ZrTiSn2S2Se6 [No. 8] by PET-MAD-S 1.6+D3(BJ) (machine-learned potential) (remark: doubtful: the cell and its end members may not have kept one structure) => energy of mixing from TiSnSSe3 and ZrSnSSe3 in the P3m1 structure 3.384 meV/atom